With LAK, we obtain for O2PtZn in P4/nmm, #129 (remark: doubtful) an electron band mass of 0.26 m_e.
Calculations on an ultrathin sheet of LiO2Sb in P4mm, #99 (1 layer thick) with DFT-LDA yield an electron band mass of 0.34 m_e.
With WC, we obtain for Na8O12SnTi3 in C2, #5 an electron band mass of 0.95 m_e.
With r2SCAN+D3(BJ), we obtain for Hf2S2Se4Zr in Cm, #8 (remark: doubtful) an electron band mass of 0.56 m_e.
Calculations on HgMg5SSe2Te3 in Cm, #8 with DFT (PBE) yield an electron band mass of 0.17 m_e.
Calculations on an ultrathin sheet of SSeSn in P3m1, #156 (5-layer) with PBE+D3(BJ) yield an electron band mass of 0.36 m_e.
Calculations on FNb2O7Sb in Amm2, #38 with DFT-LDA yield an electron band mass of 0.52 m_e.
Calculations on hexagonal molybdenum ditelluride with GLLB-SC yield an electron band mass of 0.49 m_e.
Calculations on ordered AlP0.5As0.5 in R3m, #160 with DFT (PBE) yield an electron band mass of 0.33 m_e.
Calculations on Ge2O8SnZr in P-1, #2 with DFT (r2SCAN) yield an electron band mass of 0.34 m_e.
Calculations on LaO6SbScY in R3, #146 with DFT (PBE) (remark: doubtful) yield an electron band mass of 2.10 m_e.
Calculations on an ultrathin sheet of ZrNCl (zirconium nitride chloride) in R-3m, #166 (2-layer) with DFT-LDA yield an electron band mass of 0.58 m_e.